Computed values

Formula & Space group & Case & Theory & Remark & Result \\
\hline
Ti3Ta4NbC4 & P3m1 & neutral Ta interstitial, 48-atom cell & HSE06 & - & density of states within about 0.4 eV of the Fermi energy 0.377 states/eV per atom \\
SnGeSi & P-3m1 & - & PBEsol & - & density of states within about 0.4 eV of the Fermi energy 0.254 states/eV per atom \\
tetragonal Al$_2$Ti & No. 141 & - & SOGGA & - & density of states within about 0.4 eV of the Fermi energy 0.453 states/eV per atom \\
rhombohedral YCaTeSe & No. 160 & - & rMS-RPBEl & - & density of states within about 0.4 eV of the Fermi energy 0.386 states/eV per atom \\
trigonal AlCuZr & No. 157 & - & r2SCAN+rVV10 & - & density of states within about 0.4 eV of the Fermi energy 0.448 states/eV per atom \\
rhombohedral Tl$_2$Pd$_3$Se$_2$ & No. 166 & neutral missing Tl atom (8-fold site), 28-atom cell & rev-vdW-DF2 & - & density of states within about 0.4 eV of the Fermi energy 0.539 states/eV per atom \\
rhombohedral Zn$_8$AuMg$_3$ & No. 160 & Ga atom occupying a Zn lattice site (site 2 of 4), 12.5% Ga & PBEsol & - & density of states within about 0.4 eV of the Fermi energy 0.252 states/eV per atom \\
hexagonal Nb$_3$Te$_4$ & No. 176 & - & TM & - & density of states within about 0.4 eV of the Fermi energy 0.462 states/eV per atom \\
tetragonal Co$_3$Fe & No. 139 & neutral O at an interstitial site, 32-atom cell & HSE06 & - & density of states within about 0.4 eV of the Fermi energy 0.286 states/eV per atom; spin polarization around the Fermi energy -29.17 %; highest spin magnetic moment among all atomic sites 3.245 Bohr magnetons \\
4H-Ag & P63/mmc & Nb substituting for Ag (site 1 of 2), 1 in 36 & r2SCAN+SOC & - & density of states within about 0.4 eV of the Fermi energy 0.357 states/eV per atom \\
orthorhombic Sn$_4$Cu$_3$AgCa$_2$ & No. 21 & Y atom occupying a Ca lattice site, 1 in 6 & PBEsol & doubtful & density of states within about 0.4 eV of the Fermi energy 0.368 states/eV per atom \\
Cu2Sb-type AlMnGe & - & Ga atom occupying an Al lattice site, 1 in 8 & mBEEF & - & density of states within about 0.4 eV of the Fermi energy 0.343 states/eV per atom; spin polarization around the Fermi energy 31.23 %; total spin moment per cell 18.67 Bohr magnetons; highest spin magnetic moment among all atomic sites 2.545 Bohr magnetons \\
Ca8As5Se & I-4 & neutral Ca vacancy (site 1 of 2), 28-atom cell & BLYP & - & density of states within about 0.4 eV of the Fermi energy 0.471 states/eV per atom \\
ZrPt2S2Se4 & P3m1 & - & LDA & - & density of states within about 0.4 eV of the Fermi energy 0.180 states/eV per atom \\
tetragonal Sn$_2$Ag$_2$La & No. 139 & neutral missing Sn atom, 25-atom cell & HSE06 & - & density of states within about 0.4 eV of the Fermi energy 0.302 states/eV per atom \\
tetragonal Bi$_5$Ba$_8$Se & No. 82 & neutral missing Ba atom (9-fold site), 28-atom cell & r2SCAN & - & density of states within about 0.4 eV of the Fermi energy 0.729 states/eV per atom \\
Ta3IrRh2 & P4/mmm & neutral Rh-on-Ta antisite (next to 8 Rh and 4 Ta), 24-atom cell & r2SCAN & - & density of states within about 0.4 eV of the Fermi energy 0.712 states/eV per atom \\
orthorhombic GaIn$_6$Mg$_5$ & No. 71 & Cd atom occupying a Mg lattice site (site 3 of 3), 20% Cd & r2SCAN & - & density of states within about 0.4 eV of the Fermi energy 0.368 states/eV per atom \\
monoclinic Ti$_5$ZrN & No. 8 & - & PBEsol & - & density of states within about 0.4 eV of the Fermi energy 1.035 states/eV per atom; E$_{mix}$ (ref. Zr$_6$N and Ti$_6$N, both P-31m) 26.12 meV atom⁻¹ \\
rhombohedral CuCo$_3$Pd$_4$O$_8$ & No. 166 & - & PBEsol & - & density of states within about 0.4 eV of the Fermi energy 0.494 states/eV per atom; spin polarization around the Fermi energy -12.44 %; highest spin magnetic moment among all atomic sites 0.652 Bohr magnetons; E$_{mix}$ (ref. PdCoO$_2$ and PdCuO$_2$, both R-3m) 3.034 meV atom⁻¹ \\
La2RhBi4 & P-4m2 & Pb substituting for Bi (site 2 of 3), 1 in 16 & HSE06 & - & density of states within about 0.4 eV of the Fermi energy 0.537 states/eV per atom \\
tetragonal Al$_4$Ni$_3$Co$_3$Ta$_2$ & No. 139 & - & r2SCAN & - & density of states within about 0.4 eV of the Fermi energy 0.644 states/eV per atom; E$_{mix}$ (ref. TaCo$_3$Al$_2$ and TaNi$_3$Al$_2$, both P4/mmm) 13.81 meV atom⁻¹ \\
monoclinic Si$_7$C$_3$ & No. 8 & - & r2SCAN+D3(BJ)-ATM & - & density of states within about 0.4 eV of the Fermi energy 0.113 states/eV per atom \\
cubic AlGaFe$_2$ & No. 225 & neutral missing Al atom, 32-atom cell & PBEsol & - & density of states within about 0.4 eV of the Fermi energy 0.994 states/eV per atom; spin polarization around the Fermi energy -35.35 %; highest spin magnetic moment among all atomic sites 1.708 Bohr magnetons \\
tetragonal PdMoTi$_2$ & No. 123 & Cr atom occupying a Mo lattice site, 1 in 8 & MS0 & - & density of states within about 0.4 eV of the Fermi energy 0.697 states/eV per atom \\
cubic PtRhFe$_4$ & No. 216 & neutral Fe antisite on the Pt site, 24-atom cell & r2SCAN+rVV10 & - & density of states within about 0.4 eV of the Fermi energy 0.607 states/eV per atom; spin polarization around the Fermi energy -55.58 %; total spin moment per cell 52.31 Bohr magnetons; highest spin magnetic moment among all atomic sites 3.306 Bohr magnetons \\
W4Mo & I4/m & neutral W vacancy, 25-atom cell & r2SCAN & - & density of states within about 0.4 eV of the Fermi energy 0.500 states/eV per atom \\
AlB2-type MgB$_2$ & No. 191 & Cr atom occupying a Mg lattice site, 1 in 8 & HISS & - & density of states within about 0.4 eV of the Fermi energy 0.148 states/eV per atom; spin polarization around the Fermi energy -4.41 %; total spin moment per cell 3.08 Bohr magnetons; highest spin magnetic moment among all atomic sites 3.046 Bohr magnetons \\
rhombohedral AlFe$_3$N$_4$ & No. 160 & neutral missing Fe atom (site 1 of 3), 32-atom cell & PBEsol & - & density of states within about 0.4 eV of the Fermi energy 0.537 states/eV per atom; highest spin magnetic moment among all atomic sites 0.003 Bohr magnetons \\
tetragonal Nb$_5$Se$_4$ & No. 87 & - & MS1 & doubtful: the average over energy may be far from the value at the Fermi level itself, and can even change the other way & density of states within about 0.4 eV of the Fermi energy 0.526 states/eV per atom \\
Au3Cu3Ga & P63/m & - & vdW-DF-cx & - & density of states within about 0.4 eV of the Fermi energy 0.283 states/eV per atom \\
trigonal Ru$_3$As$_2$ & No. 164 & - & PBEsol & - & density of states within about 0.4 eV of the Fermi energy 0.718 states/eV per atom \\